Calculated properties

Calculations on KGaF4 (space group I-4m2) with r²SCAN yield a ΔH$_{f}$ of -2.89 eV/atom.
With MACE-MPA-0+D3(BJ) (machine-learned potential), we obtain for ordered W$_{0.5}$Mo$_{0.5}$Se$_{2}$ (space group #164) (uniaxial [11$\bar{2}$0] strain of -1%) a volume of 20.4 A^3/atom.
With GGA-PBEsol, we obtain for Al$_{5}$CuNi$_{2}$Ru$_{2}$ (space group #10) (uniaxial [001] strain of -1.2%) a volume of 12.5 A^3/atom.
With GGA-PBEsol, we obtain for Ni3O4 (space group Fd-3m) (remark: not the ground state; doubtful) a volume of 9.2 A^3/atom.
With GGA-PBEsol, we obtain for Pd$_{3}$PtSiGe$_{3}$ (space group #6) a volumetric mass density of 10.10 g cm⁻³, an average distance from each atom to its closest neighbor of 2.462 Å, an a of 5.682 Å, a b of 3.588 Å, a c-axis lattice parameter of 6.133 Å and a lattice angle β of the conventional cell of 90.13 deg.
Calculations on Al$_{3}$Ga$_{2}$InN$_{6}$ (space group #8) with GGA-PBE yield a ΔH$_{f}$ of -0.77 eV/atom.
Calculations on ordered Sn$_{0.125}$Si$_{0.875}$ (space group #115) with PET-OMat-S (machine-learned potential) yield a G$_{Hill}$ of 49.58 GPa, a VRH-averaged elastic modulus E of 122.5 GPa, a c$_{11}$ of 149.8 GPa, a c$_{12}$ of 27.98 GPa, a c$_{13}$ of 52.30 GPa and a c$_{33}$ of 128.1 GPa.
Calculations on CoRuB$_{2}$ (space group #11) with SCAN yield a N(E) within ~0.2 eV of E$_{F}$ of 0.460 states/eV per atom.
Calculations on TaSbS$_{5}$ (space group #107) with SevenNet-l3i5 (machine-learned potential) yield a volume of 37.8 A^3/atom.
Calculations on L12 TiAl3 (space group Pm-3m) with r²SCAN yield a ΔH$_{f}$ of -0.42 eV/atom. As measured, TiAl3 (I4/mmm) has a formation enthalpy of -145.6 kJ/mol (300 K).
With HSE, we obtain for Al$_{3}$CrO$_{6}$ (space group #146) (pressure: 1.5 GPa) a maximum local spin moment of 2.870 μB.
With PBE+D3(BJ), we obtain for TaW$_{3}$S$_{8}$ (space group #187) a N(E) within ~0.4 eV of E$_{F}$ of 0.173 states/eV per atom.